Ag-In compound Ag7In3 [No. 12], (100) surface plane, film 14.6 angstroms in thickness
functional: WC
remark: doubtful: it includes the strain energy of another functional's geometry
surface energy γ: 1.0 J/m²

Ba2SrTaO6 [C2/m], (010) surface, 9.1 Å film
functional: DFT (LDA)
remark: doubtful: it includes the strain energy of another functional's geometry
surface energy γ: 1.1 J/m²

Pd-Au-In compound PdAu2In [No. 119], (100) surface plane, film 4.1 angstroms in thickness
functional: hybrid DFT (HSE06)
remark: doubtful: it includes the strain energy of another functional's geometry
surface energy γ: 1.0 J/m²

pyrite-type RuS2, (110) surface plane, film 3.9 angstroms in thickness
functional: DFT (PBEsol)
surface energy γ: 1.9 J/m²